gaseous BMe2(NMe2), name: (dimethylamino)dimethylborane by ωB97X-D3(BJ) => zero-point vibrational energy (ZPVE) 4.413 eV
gaseous HfF4(PH3)⁺, doublet, in loosely held pieces, cation of: tetrafluoro(phosphine)hafnium by ωB97X-D3(BJ) => zero-point vibrational energy (ZPVE) 0.927 eV
gaseous RuO3F⁺, singlet, cation of: fluorotrioxoruthenium by ωB97X-D3(BJ) => zero-point vibrational energy (ZPVE) 0.356 eV, min. harmonic vib. freq. 262 1/cm, highest harmonic vibrational frequency 1118 1/cm
gaseous N2H⁻, singlet, in loosely held pieces, anion of: diazenyl radical by ωB97X-D3(BJ) => zero-point vibrational energy (ZPVE) 0.166 eV
gaseous Ge(CH2SiMe3)Cl3⁻, doublet, anion of: trichloro(trimethylsilylmethyl)germane by ωB97X-D3(BJ) => zero-point vibrational energy (ZPVE) 3.870 eV
gaseous RuI2⁺, sextet, cation of: ruthenium diiodide by ωB97X-D3(BJ) (remark: a ground state's spin is unsure) => zero-point vibrational energy (ZPVE) 0.036 eV
gaseous Nb(OH)2, name: dihydroxoniobium by ωB97X-D3(BJ) => zero-point vibrational energy (ZPVE) 0.700 eV, min. harmonic vib. freq. 43 1/cm, highest harmonic vibrational frequency 4009 1/cm
gaseous TeF2⁻, doublet, anion of: tellurium difluoride by ωB97X-D3(BJ) => zero-point vibrational energy (ZPVE) 0.067 eV
gaseous BF2Br⁺, doublet, cation of: bromodifluoroborane by ωB97X-D3(BJ) => zero-point vibrational energy (ZPVE) 0.272 eV
gaseous MoCp(NH2)2⁻, triplet, anion of: diamido(cyclopentadienyl)molybdenum by ωB97X-D3(BJ) (remark: a ground state's spin is unsure) => zero-point vibrational energy (ZPVE) 3.602 eV
gaseous SnH(NH2)2⁺, singlet, cation of: diamidohydridotin by ωB97X-D3(BJ) => zero-point vibrational energy (ZPVE) 1.581 eV, min. harmonic vib. freq. 166 1/cm, highest harmonic vibrational frequency 3712 1/cm
gaseous InMe3(CO)⁺, doublet, cation of: carbonyltrimethylindium by ωB97X-D3(BJ) => zero-point vibrational energy (ZPVE) 3.042 eV
gaseous Ir(NMe2), name: (dimethylamido)iridium by ωB97X-D3(BJ) => zero-point vibrational energy (ZPVE) 2.225 eV
gaseous SnMe3(SiH3)⁻, doublet, anion of: trimethyl(silyl)tin by ωB97X-D3(BJ) (remark: the ion is at best metastable) => zero-point vibrational energy (ZPVE) 3.496 eV
gaseous GaF3(SMe2)⁻, doublet, in loosely held pieces, anion of: (dimethyl sulfide)trifluorogallium by ωB97X-D3(BJ) => zero-point vibrational energy (ZPVE) 2.086 eV
gaseous THF, name: tetrahydrofuran by ωB97X-D3(BJ) => zero-point vibrational energy (ZPVE) 3.206 eV
gaseous TiCpF3, name: (cyclopentadienyl)trifluorotitanium by ωB97X-D3(BJ) => zero-point vibrational energy (ZPVE) 2.529 eV
gaseous WCl3⁺, triplet, cation of: tungsten trichloride by ωB97X-D3(BJ) (remark: a ground state's spin is unsure) => zero-point vibrational energy (ZPVE) 0.101 eV
gaseous TiF4, name: titanium tetrafluoride by ωB97X-D3(BJ) => zero-point vibrational energy (ZPVE) 0.261 eV, min. harmonic vib. freq. 189 1/cm, highest harmonic vibrational frequency 809 1/cm
gaseous InMe2(PH3), name: dimethyl(phosphine)indium by ωB97X-D3(BJ) => zero-point vibrational energy (ZPVE) 2.629 eV
gaseous AlH2(OEt)⁻, doublet, anion of: ethoxodihydridoaluminium by ωB97X-D3(BJ) => zero-point vibrational energy (ZPVE) 2.225 eV
gaseous PCl2(OSiMe3)⁻, doublet, anion of: dichloro(trimethylsiloxy)phosphine by ωB97X-D3(BJ) => zero-point vibrational energy (ZPVE) 3.219 eV
gaseous PI⁻, doublet, anion of: phosphorus monoiodide by ωB97X-D3(BJ) => zero-point vibrational energy (ZPVE) 0.020 eV, vibrational wavenumber in the harmonic approximation 317 1/cm
gaseous MoO3, name: molybdenum trioxide by ωB97X-D3(BJ) => zero-point vibrational energy (ZPVE) 0.250 eV
gaseous Ir(Me-amd)(C2H4)2⁺, doublet, cation of: (N,N'-dimethylacetamidinato)bis(ethylene)iridium by ωB97X-D3(BJ) => zero-point vibrational energy (ZPVE) 6.617 eV
gaseous ZnH(hmds)⁺, doublet, cation of: (bis(trimethylsilyl)amido)hydridozinc by ωB97X-D3(BJ) => zero-point vibrational energy (ZPVE) 6.419 eV
gaseous ReO2Cl⁺, doublet, cation of: chlorodioxorhenium by ωB97X-D3(BJ) => zero-point vibrational energy (ZPVE) 0.214 eV
gaseous PH(iPr)⁺, singlet, rearranged, cation of: hydrido(isopropyl)phosphorus by ωB97X-D3(BJ) => zero-point vibrational energy (ZPVE) 2.787 eV
gaseous FeBr(CO)3⁻, triplet, anion of: bromotricarbonyliron by ωB97X-D3(BJ) => zero-point vibrational energy (ZPVE) 0.663 eV, min. harmonic vib. freq. 50 1/cm, highest harmonic vibrational frequency 2090 1/cm
gaseous SnCl3(O2CH), name: trichloro(formato)tin by ωB97X-D3(BJ) => zero-point vibrational energy (ZPVE) 0.764 eV, min. harmonic vib. freq. 65 1/cm, highest harmonic vibrational frequency 3149 1/cm
gaseous PbOF, name: fluorooxolead by ωB97X-D3(BJ) => zero-point vibrational energy (ZPVE) 0.076 eV
gaseous CO, name: carbon monoxide by ωB97X-D3(BJ) => zero-point vibrational energy (ZPVE) 0.139 eV, vibrational wavenumber in the harmonic approximation 2240 1/cm